DFT results

formula; space group; system; functional; remark; result
LuVO3; Pnma; (001) surface, 5.1 Å film; PBEsol; -; work function 3.36 eV
AlV3; #123; -; PET-OMat-S (machine-learned potential); -; volume 14.0 Å³ per atom
CdK2O2; #60; (010)-oriented surface, slab thickness = 9.2 Å; r2SCAN; -; electron affinity 1.86 eV
CuGeU; #187; (11-20)-oriented surface, slab thickness = 4.1 Å; LDA+SOC; doubtful; work function 4.52 eV
Co5NiPt6; #71; neutral nickel on the cobalt site (NiCo) (site 2 of 3), 36-atom host supercell; r2SCAN; -; "mean outward shift of the defect site's first shell of neighbours -0.001 Å; largest shift of a host atom 0.036 Å"
BrIKRb; #123; (110)-oriented surface, slab thickness = 13.8 Å; MACE-MPA-0 (machine-learned potential); -; surface energy 0.09 J/m²
Bi2Sb2Se3Te3; #12; neutral vacant antimony site (VSb), 30-atom host supercell; PBEsol+D3(BJ); -; "calculated widest gap near the Fermi level 0.231 eV; calculated gap between filled and empty levels 0.000 eV"
CdO3Sn; #11; -; PBEsol; without LO-TO splitting; top optical phonon 652 cm⁻¹